Simulation summary

Formula; Symmetry; System; Functional; Remark; Calculated E_gap [eV]
ordered W0.5Mo0.5Se0.25Te1.75; Cm; biaxially strained by +2% in the (100) plane; r²SCAN+rVV10; -; 0.55
PdNb2O6; C2/m; fixed CuNb2O6 cell; LDA+U; doubtful: the gap is so narrow that the bands may be crossed or inverted; 0.08
Fe2Co2Cu5Au3; Cm; biaxially strained by -0.5% in the (001) plane; DFT-HSE06; -; 0.00
Sr2AsBr; R-3m; -; DFT-HSE06; -; 2.09
Pb2SiO4; Pnma; at 5 GPa; DFT-HSE06; -; 4.16
C6H6Se4; P2_1; -; DD-r²SCANH+SOC; -; 2.35
Cu2CdSiTe4; Ama2; -; ωB97X; -; 5.25
PbZrN2; R-3m; -; DFT-HSE06; -; 0.58